Calculated properties

[r2SCAN] Ni₃PtAl₄ intermetallic (R3): formation energy = -0.76 eV/atom
[r2SCAN] Sr₂Ag₃InAl₄ intermetallic (P-4m2): formation energy = -0.29 eV/atom